Simulation summary

| Formula | Space group | System | Method | Remark | Result |
|---|---|---|---|---|---|
| amorphous HfO₂ with 6.7 OH per 100 Å² of surface | - | reaction [C2H5O]* + HfI4 → I* + [C2H5O]HfI3 at a full inhibitor layer of ethanol (bound by EtOH + OH* → C2H5O* + H2O; 5.9 per nm²), less one molecule per cell,, cell footprint 1.19 nm², gas pressure set to 10 Pa | transition-state theory on optB88-vdW//r²SCAN+rVV10 | not checked against measurements; a lower path may exist; from a constrained structure, not a true saddle; in the adsorbed product the ligand only bridges to the surface; one patch of a glass that a learned potential made; the top may be a constrained point on the way into the layer; with estimated vibrations | log10 of the reverse rate constant in s⁻¹ at 250 °C 0.9 |
| H_i defect in amorphous In-Ga oxide, cation ratio In:Ga = 2:1 | - | - | DFT-HSE06 | a learned potential made the glass; not checked against measurements; leaves out levels buried in the valence band; some of its traps are shallow in r2SCAN, and may ionise in a larger cell | standard deviation over sites of the filled Kohn-Sham defect level (charge -1, as a hydroxyl beside two trapped electrons) 0.40 eV |
| amorphous SiO2 with 4.1 OH per nm² | - | reaction [C7H18NO2Si]* + Ru(tmm)(CO)3 → [C7H18NO2Si]Ru(tmm)(CO)2* + CO (Ru(tmm)(CO)3 = tricarbonyl(trimethylenemethane)ruthenium) at a full inhibitor layer of (3-aminopropyl)triethoxysilane (bound by APTES + H* → SiC7H18NO2* + C2H6O; 1.4 per nm²), less one molecule per cell,, 1.45 nm² cell | ωB97M-V//r²SCAN+rVV10 | not checked against measurements; one patch of a glass that a learned potential made; the slab has a lower form | ΔE_rxn (separated reactants → adsorbed products) 0.12 eV; ΔE_rxn (separated reactants → separated products) 0.39 eV |
| reaction cyclo[C(CH2CH3)CH2CHCHCHCH]* → PhEt* + H* on Ru(0001) | - | PhEt: ethylbenzene | optB88-vdW//rev-vdW-DF2 | the same calculation in rev-vdW-DF2 missed its lab check | activation energy from the adsorbed reactant 0.51 eV |
| InGaZnO₄ | P2/m, monoclinic | pair made of a N dopant on an O site and antisite Ga on the Zn sublattice, Ga and Zn ordered in rows, charge +1, spin 1/2, on the O site with 2 Ga and 2 Zn at a mean 2.03 Å, about Cs symmetry, nucleus: Zn with 4 O at 1.93 to 2.02 Å, 2.55 Å from the atom with the most spin | DFT-HSE06 | the isotropic part lacks core polarization | principal component of A(⁶⁷Zn) with the smallest absolute value -12.3 MHz; intermediate-magnitude principal value of the ⁶⁷Zn hyperfine tensor -18.3 MHz; ⁶⁷Zn principal hyperfine coupling constant (largest in magnitude) -18.6 MHz |
| gas-phase dissociative electron attachment e⁻ + HfCl4(NHMe2) → HfCl4⁻ + HNMe2 | - | - | B2GP-PLYP-D3(BJ)//ωB97X-D3(BJ) | not checked against measurements | thermochemical threshold at 0 K 0.14 eV |
| Pd(CO)⁻ + CO channel of dissociative attachment to Pd(CO)₂ in the gas phase | - | - | B2GP-PLYP-D3(BJ)//ωB97X-D3(BJ) | not checked against measurements | thermochemical threshold at 0 K 0.98 eV |
| H(ads) on Mo(110) predosed with B to 24.0 atoms per nm² | - | surface cell area 1.75 nm² | optB88-vdW//rev-vdW-DF2 | the same calculation in rev-vdW-DF2 missed its lab check on clean surfaces; the search may have missed a lower arrangement of the layer; the clean surface's cell may differ in width | E_ads − E_ads(clean surface), positive if weaker -0.12 eV |